{"formula": "RaCeO3", "sg": "No. 167", "xc": "r2SCAN", "formation energy [eV atom⁻¹]": -3.4}
{"formula": "monoclinic copper germanium sulphide", "xc": "r2SCAN+rVV10", "formation energy [eV atom⁻¹]": -0.4, "experiment": "formation enthalpy -213.7 kJ/mol (298 K, EMF)"}
{"formula": "Cu5Te3", "sg": "No. 166", "xc": "rev-vdW-DF2", "formation energy [eV atom⁻¹]": 0.1}
{"formula": "KFe3SiO7", "sg": "No. 143", "xc": "r2SCAN", "formation energy [eV atom⁻¹]": -2.1}
{"formula": "CuCl4", "sg": "P21/c", "xc": "r2SCAN", "formation energy [eV atom⁻¹]": -0.5}
{"formula": "LuThTaO6", "sg": "No. 2", "xc": "r2SCAN", "formation energy [eV atom⁻¹]": -3.7}
{"formula": "orthorhombic La2CoO4", "sg": "Cmce", "xc": "r2SCAN", "formation energy [eV atom⁻¹]": -2.9}
{"formula": "Ti2Cr3Si", "sg": "No. 194", "xc": "r2SCAN", "formation energy [eV atom⁻¹]": -0.2}
{"formula": "Sc2UO6", "sg": "P42/mnm", "xc": "PBE", "formation energy [eV atom⁻¹]": -3.4}
{"formula": "monoclinic K2ReBr6", "sg": "P21/c", "xc": "r2SCAN+rVV10", "formation energy [eV atom⁻¹]": -1.2, "experiment": "K2ReBr6 (Fm-3m): formation enthalpy -1036 kJ/mol (single crystal, 298 K)"}
{"formula": "PaCl4 (protactinium(IV) chloride)", "sg": "No. 141", "xc": "r2SCAN+rVV10", "formation energy [eV atom⁻¹]": -2.3, "experiment": "formation enthalpy -1043.1 kJ/mol (298 K)"}
{"formula": "Ba2HfTe4", "sg": "No. 65", "xc": "r2SCAN+rVV10", "formation energy [eV atom⁻¹]": -1.5}
{"formula": "clinohedrite (CaZnSiO4·H2O)", "xc": "r2SCAN+rVV10", "formation energy [eV atom⁻¹]": -2.3}
{"formula": "LaIn3", "sg": "No. 221", "xc": "r2SCAN", "formation energy [eV atom⁻¹]": -0.6, "experiment": "formation enthalpy -49.94 kcal/mol, or -0.5414 eV/atom (AuCu3 type, 298 K, DTA)"}
{"formula": "Li5ScS4", "sg": "No. 160", "xc": "r2SCAN", "formation energy [eV atom⁻¹]": -1.7}
{"formula": "AgBiSe2 (silver bismuth diselenide)", "sg": "No. 186", "xc": "r2SCAN+rVV10", "formation energy [eV atom⁻¹]": -0.3, "experiment": "AgBiSe2 (P-3m1): formation enthalpy -94.1 kJ/mol, or -0.244 eV/atom (298 K, EMF)"}
{"formula": "LuCu5S4", "sg": "No. 11", "xc": "r2SCAN", "formation energy [eV atom⁻¹]": -0.7}
{"formula": "Al2SiCN2", "sg": "No. 36", "xc": "r2SCAN", "formation energy [eV atom⁻¹]": -1.2}
{"formula": "rhombohedral sodium niobium oxide", "sg": "No. 161", "xc": "HSE06", "formation energy [eV atom⁻¹]": -2.6, "experiment": "NaNbO3 (Pbcm): formation enthalpy -1315.9 kJ/mol (298 K)"}
{"formula": "Ca2LaF7", "sg": "No. 44", "xc": "r2SCAN", "formation energy [eV atom⁻¹]": -4.3}
{"formula": "MnTcBr2Cl4", "sg": "C2", "xc": "r2SCAN+U", "formation energy [eV atom⁻¹]": -1.1}
{"formula": "Cs2KAgF6", "sg": "No. 225", "xc": "r2SCAN", "formation energy [eV atom⁻¹]": -2.4}
{"formula": "Lu2Se3 (lutetium sesquiselenide)", "sg": "No. 12", "xc": "r2SCAN+rVV10", "formation energy [eV atom⁻¹]": -2.0}
{"formula": "AgInSnSe4", "sg": "No. 74", "xc": "r2SCAN+rVV10", "formation energy [eV atom⁻¹]": -0.5}
{"formula": "Sc2C (discandium carbide)", "sg": "No. 164", "xc": "r2SCAN", "formation energy [eV atom⁻¹]": -0.5}
{"formula": "LaBiS3", "sg": "No. 62", "xc": "PBE", "formation energy [eV atom⁻¹]": -1.3}
{"formula": "OsSbS", "sg": "No. 14", "xc": "vdW-DF3-opt2", "formation energy [eV atom⁻¹]": -0.3}
{"formula": "PbMnSi2O6", "sg": "No. 15", "xc": "r2SCAN+U", "formation energy [eV atom⁻¹]": -2.6}
{"formula": "BaSnMo2O6", "sg": "No. 160", "xc": "r2SCAN", "formation energy [eV atom⁻¹]": -2.1}
{"formula": "Ba3AsI3", "sg": "No. 161", "xc": "r2SCAN+rVV10", "formation energy [eV atom⁻¹]": -1.9}
{"formula": "LiRhB", "sg": "No. 70", "xc": "r2SCAN", "formation energy [eV atom⁻¹]": -0.5}
{"formula": "matlockite-type SrClF", "sg": "P4/nmm", "xc": "r2SCAN", "formation energy [eV atom⁻¹]": -3.6}